Au₃Si gate on a-ZrO₂
functional: r2SCAN with HSE06 band edges
remark: a learned potential made the glass; doubtful
barrier height ΦBp: 3.58 eV

hexagonal holmium(101̄1) with a body-centered tetragonal indium(110) overlayer, fit 3
functional: r2SCAN+rVV10
interface separation energy: 2.48 J m-2
shortest film–substrate distance: 3.21 Å
ΔΦ (In relative to Ho): 0.838 eV

CuSn2Sb3 (space group Cc)
functional: r²SCAN
mean atomic volume: 31.7 Å3/atom

fcc platinum(100) contact on zircon-type zirconium silicate (110)
functional: r2SCAN+rVV10 with HSE06 band edges
remark: this method failed a lab check: a barrier's change between two metals on one substrate
barrier height ΦBn: 2.33 eV
barrier height ΦBp: 4.16 eV

CaFe2O4-type strontium yttrium oxide (001)/rock-salt cadmium oxide (100) junction
functional: r2SCAN+rVV10 with HSE06 band edges
valence band step from CdO to SrY₂O₄: -0.366 eV
conduction band step from CdO to SrY₂O₄: 4.06 eV

monoclinic tantalum pentoxide (100)/4H silicon carbide (112̄0) junction
functional: r2SCAN+rVV10 with HSE06 band edges
valence band step from SiC to Ta₂O₅: -2.15 eV
conduction band step from SiC to Ta₂O₅: -0.610 eV

hexagonal LaZn₅(101̄0) with a tetragonal Y₂BiO₂(001) overlayer, fit 3
functional: r2SCAN+rVV10
interface separation energy: 2.28 J m-2
shortest film–substrate distance: 2.93 Å
ΔΦ (Y₂BiO₂ relative to LaZn₅): 0.0254 eV

tetragonal CrIrO₄ (chromium iridium oxide) (space group I4₁md, #109)
functional: r²SCAN
heat of formation: -1.57 eV per atom